Calculated properties

| formula | space group | case | functional | electron work function [eV] |
|---|---|---|---|---|
| Hf3TiSi4 | Pm | (100) surface, ending in TiSi over Si | r2SCAN | 3.98 |
| (001)-oriented LaRhPd surface | #74 | a half layer of Rh termination above La | r2SCAN | 3.10 |
| (10-10)-oriented 1T-lithium titanium disulfide surface | - | S termination above LiTi | r2SCAN | 4.63 |
| La2Pd4Pt2B | I4/mmm | (001) surface, ending in Pd4B over La2Pt2 | r2SCAN | 4.77 |
| (101)-oriented Y<sub>4</sub>CN surface | #74 | a half layer of N termination above 3 Y | r2SCAN | 3.80 |
| (100)-oriented YWB<sub>4</sub> surface | #55 | B (out of YWB) termination above B, YW (out of YWB), B, B, B, B, YWB, B, B, YWB and B | r2SCAN | 4.26 |
| BaPd2P2 | P4/mmm | (101) surface, ending in P over BaPd | r2SCAN | 3.71 |
| (10-11)-oriented Ni<sub>3</sub>Cu surface | #187 | Ni termination above Ni and Cu | r2SCAN | 4.67 |
| La3Al11 | Immm | (123) surface, ending in 2 Al over Al | r2SCAN | 3.83 |
| (11-20)-oriented Y<sub>3</sub>Zr<sub>3</sub>CuTe<sub>2</sub> surface | #189 | Zr termination above 2 Y and CuTe<sub>2</sub> | r2SCAN | 3.12 |
| (11-21)-oriented TmIrSn surface | #189 | 2 Ir termination above 2 Tm | r2SCAN | 3.98 |
| NiTi4S8 | C2/m | (20-1) surface, ending in 4 S over Ti | r2SCAN | 5.70 |
| Au5Sn | R32 | (11-20) surface, ending in 3 Au over Au2Sn | r2SCAN | 5.04 |
| (0001)-oriented Zr<sub>2</sub>V<sub>3</sub>Ru surface | #194 | 3 V termination above Zr | r2SCAN | 4.32 |
| Nb5Cu4Si4 | I4/m | (100) surface, ending in half a plane of Si over Nb | r2SCAN | 4.44 |
| (001)-oriented Ca<sub>2</sub>PtRhO<sub>6</sub> surface | #12 | CaO termination above O | r2SCAN | 3.55 |